DFT results

Formula & System & Theory & Remark & ⁶⁷Zn quadrupolar coupling constant C_Q [MHz] & Asymmetry η_Q of the quadrupole coupling tensor \\
\hline
a-InGaZnO₄ & Zn atom (bonded to 4 O; to 5 O without the defect; 2.14 Å from the defect) at an O vacancy (charge +2; the missing O was bonded to 2 In and 1 Zn; nearest metals Zn at 2.1 Å, In at 2.2 Å, In at 2.4 Å, Ga at 3.1 Å and Ga at 3.4 Å) & DFT (r2SCAN) & such values missed their lab check; a learned potential made the glass; the sign means little, as η is near 1 & -20.9 & 0.99 \\